Computed values

| compound | space group | system | functional | remark | quadrupole coupling eQVzz/h of ⁴⁷Ti [MHz] |
|---|---|---|---|---|---|
| tetragonal strontium titanium oxide | - | tungsten at the titanium position (WTi), charge +1, spin 1/2, about C1 symmetry, nucleus: Ti with 6 O at 1.88 to 2.03 Å, 3.95 Å from the atom with the most spin | DD-PBE0 on HSE06 geometries | not checked against measurements; some of the distortion may be the host's own | -3.88 |
| anatase titania | I41/amd | vanadium at the titanium position, charge -1, spin 1, about C2v symmetry, nucleus: Ti with 6 O at 1.88 to 1.99 Å, 3.75 Å from the atom with the most spin, mean of 2 alike | PBEsol on HSE06 geometries | not checked against measurements | -7.91 |
| 4H-silicon carbide | - | pair made of hydrogen in an interstitial position and titanium at the silicon position (H_{i}–Ti_{Si}), 4H polytype, charge 0, spin 1/2, on the quasi-cubic site of Si, about Cs symmetry, nucleus: Ti with 1 H at 1.78 Å and 5 C at 1.98 to 2.55 Å, part of the defect and with the most spin | PBEsol on HSE06 geometries | not checked against measurements; this charge is never the stable one | 62.7 |
| monoclinic hafnium dioxide | P21/c | pair made of interstitial oxygen and titanium at the hafnium position (O_{i}–Ti_{Hf}), charge -1, spin 1/2, about C1 symmetry, nucleus: Ti with 7 O at 1.86 to 2.52 Å, part of the defect, 3.61 Å from the atom with the most spin | DD-PBE0 on HSE06 geometries | not checked against measurements; this charge is never the stable one; the sign means little, as η is near 1 | -26.7 |